r²SCAN gives a free-standing 0.68 nm thick (112) film of NbAs in I41md (6 atomic layers, unlike faces with the top one Nb-terminated, with 3.2 O atoms/nm² adsorbed in an ordered layer on the top face) (remark: this method missed its lab check on elements' work functions; magnetic here, unlike the bulk, perhaps spuriously) an average work function of the top and bottom surfaces of 4.63 eV.

r2SCAN + T-matrix and Boltzmann transport gives Hf_Mg in MgO (q = +1, S = 1/2, n_def = 1 × 10²⁰ cm⁻³, no scattering by free electrons or holes) (remark: this method missed its lab check on dopants that give free carriers; leaves out scattering by the defect's spin or reorientation) a mean phonon-defect scattering rate τ⁻¹ at 2 THz from the mass perturbation VM alone of 8.5 ns⁻¹, a mean phonon-defect scattering rate τ⁻¹ at 3 THz from the mass perturbation VM alone of 320 ns⁻¹, a mean phonon-defect scattering rate τ⁻¹ at 4 THz from the mass perturbation VM alone of 230 ns⁻¹, a mean phonon-defect scattering rate τ⁻¹ at 6 THz from the mass perturbation VM alone of 48 ns⁻¹, a mean phonon-defect scattering rate τ⁻¹ at 8 THz from the mass perturbation VM alone of 27 ns⁻¹ and a mean phonon-defect scattering rate τ⁻¹ at 12 THz from the mass perturbation VM alone of 22 ns⁻¹.

HISS predicts that a Ge3≡Ge• dangling bond near the GeO2/Ge(110) interface (d_int = 0.7 Å (in Ge, from interface #2)) (remark: one site in one model; one charge is only metastable; the same calculation in HSE06 failed its lab check on Si and SiC) has an ε(+1/0) − E_VBM, Ge of -0.15 eV.

r2SCAN on HSE06 geometries predicts that Al on Sn's site next to Al on Sn's site in rutile SnO2 in P42/mnm (charge 0, spin 1, about C1 symmetry, nucleus: Sn with 6 O at 2.02 to 2.26 Å, 4.86 Å from the atom with the most spin) has a Voronoi atomic spin population ρ of -0.006 electrons.

transition-state theory on r2SCAN+rVV10 gives the reaction Al(CH3)3(g) → Al(CH3)2* + CH3* (dissociative adsorption; Al(CH3)2 goes to the N atom and CH3 to the Ga atom) at two top atoms that face each other across a trough (bare Ga and bare N) on clean GaN(10-10) (1.32 nm² cell) (remark: this method missed its lab check on barriers) a lg(k/s⁻¹), adsorbed state → TS, at 700 °C of 11.6, a lg(k/s⁻¹), adsorbed state → TS, at 900 °C of 11.7 and a lg(k/s⁻¹), adsorbed state → TS, at 1100 °C of 11.7.

r²SCAN predicts that the recoil ejection of AlF from the surface of rearranged form of amorphous Al2O3 with F, then modified (O replaced by 2 F: 1.8 per nm²) (collective outward-normal kick to AlF, 1 Al-O and 3 Al-F surface bonds, Al 1.46 Å below the highest atom, 1.11 nm² cell, 0 K) (remark: not checked against measurements; a learned potential made the glass) has an energy required to fully detach neutral AlF without re-optimisation of either fragment of 12.53 eV.

binary-encounter-Bethe (BEB) theory on Hartree-Fock orbitals with an ωB97M-V threshold predicts that gaseous Cu(nacnac)(PF3) (name: (N,N'-dimethyl-2,4-pentanediiminato)(trifluorophosphine)copper) (remark: not checked against measurements) has a total cross section for ionization by electron impact at 8 eV of 0.345 Å², a total cross section for ionization by electron impact at 10 eV of 0.957 Å², a total cross section for ionization by electron impact at 12 eV of 1.74 Å², a total cross section for ionization by electron impact at 15 eV of 3.37 Å², a total cross section for ionization by electron impact at 20 eV of 7.88 Å² and a total cross section for ionization by electron impact at 30 eV of 16.1 Å².

optB88-vdW on rev-vdW-DF2 geometries gives an ordered monolayer of the alkyne C20H38 (R-C≡CH → RCC* + ½ H2, R = octadecyl) on uncoated RuAl(110) substrate (surface density 5.32 molecules per nm², 2 in each cell) (remark: not checked against measurements; r2SCAN+rVV10's magnetism here may be an artefact) a monolayer formation energy per molecule from the uncoated substrate and the vapor (negative values favorable) of -4.00 eV.